AlCo$_{3}$Pt$_{2}$ intermetallic (P2/m, monoclinic), at the lattice parameters of FeCo$_{3}$Pt$_{2}$ / PET-OMat-S (machine-learned potential) / frequency of the lowest Γ-point optical mode (negative values denote imaginary frequencies): 64.92 cm^-1
In2PbBr2I2 (C2/m) / r2SCAN meta-GGA / frequency of the lowest Γ-point optical mode (negative values denote imaginary frequencies): 24.09 cm^-1 / average ε$_{∞}$: 5.859 / directionally averaged long-wavelength refractive index: 2.421
In$_{2}$Si$_{2}$S$_{3}$O$_{3}$ (P1, triclinic), uniaxial ε_[001] = +2%, ε$_{⊥}$ = 0 / PET-MAD-S 1.6 (machine-learned potential) / frequency of the lowest Γ-point optical mode (negative values denote imaginary frequencies): 47.67 cm^-1
ordered ZnS$_{0.5}$Te$_{0.5}$ (P3m1, trigonal), under uniaxial strain of +1% in the [11-20] direction / HSE06 hybrid DFT / frequency of the lowest Γ-point optical mode (negative values denote imaginary frequencies): 36.99 cm^-1
lanthanum iron carbide LaFe$_{2}$C$_{2}$ (I4/mmm, tetragonal) / GGA-PBEsol / frequency of the lowest Γ-point optical mode (negative values denote imaginary frequencies): 105.0 cm^-1
cerium iron germanide CeFeGe$_{3}$ (I4mm, tetragonal), under uniaxial strain of +2% in the [001] direction / GGA-PBEsol / frequency of the lowest Γ-point optical mode (negative values denote imaginary frequencies): 101.2 cm^-1
NbRh$_{5}$ intermetallic (Cmmm, orthorhombic), (001) biaxial strain, ε = -2.4% / GGA-PBEsol / frequency of the lowest Γ-point optical mode (negative values denote imaginary frequencies): 149.6 cm^-1
TaC (P-62m), on the lattice of TaN / PET-OMat-S (machine-learned potential) / frequency of the lowest Γ-point optical mode (negative values denote imaginary frequencies): 119.6 cm^-1